compound; method; remark; electron barrier [eV]; hole barrier [eV]
Si(110)/Ni₂Si interface, with segregated Te; r2SCAN with HSE06 band edges; this method failed its lab check; 0.12; 1.00
3C-SiC(110)/Na interface; r2SCAN with HSE06 band edges; this method failed its lab check; 0.79; 1.43
film of hexagonal NbN(101̄0) on monoclinic As₂Se₃(010); r2SCAN+rVV10 with HSE06 band edges; this method failed a lab check: a barrier's change between two metals on one substrate; 1.39; 0.58
Pnma HfSi(001) on P2/c YTaO4(010); r2SCAN+rVV10 with HSE06 band edges; this method failed a lab check: a barrier's change between two metals on one substrate; 0.39; 5.24
F-terminated diamond(100)/TiSi₂ interface; r2SCAN with HSE06 band edges; this method failed its lab check; 0.69; 4.61
Si(100)/Ti₂Ga interface; r2SCAN with HSE06 band edges; this method failed its lab check; 0.24; 0.88
Fm-3m LuS(100) on P63/mmc GaSe(0001); r2SCAN+rVV10 with HSE06 band edges; this method failed a lab check: a barrier's change between two metals on one substrate; 0.46; 1.34
RuB2 on InGaP2(110); r2SCAN with HSE06 band edges; this method failed its lab check; 0.72; 1.01
ScNi2 on H-terminated diamond(111); r2SCAN with HSE06 band edges; this method failed its lab check; 3.29; 2.00
4H-SiC(0001̄)/TiH₂ interface; r2SCAN with HSE06 band edges; this method failed its lab check; 0.31; 2.82
Si(111)/Ta₂Si interface, with segregated Mg; r2SCAN with HSE06 band edges; this method failed its lab check; 0.51; 0.61
VPd2 on ZnO(10-10); r2SCAN with HSE06 band edges; this method failed its lab check; 0.08; 2.42
Ga₂AsP(110)/Mg interface; r2SCAN with HSE06 band edges; "this method failed a lab check: a barrier's change between two contacts on one III–V crystal; this method failed a lab check: a barrier's change between two nitrides or other such compounds on Si or Ge"; 1.03; 0.78
Au(111)/monolayer TiS₃ contact; r2SCAN+rVV10 with HSE06 band edges; this method failed a lab check: a barrier's change between two contacts, against spectra; 0.282; 0.833
Rh(100)/monolayer TiS₃ contact; r2SCAN+rVV10 with HSE06 band edges; "the sheet didn't stay whole; this method failed a lab check: a barrier's change between two contacts, against spectra"; 0.223; 0.893
Fd-3m LiGa(111) on R-3m B(10-11); r2SCAN+rVV10 with HSE06 band edges; this method failed a lab check: a barrier's change between two metals on one substrate; 1.62; 0.43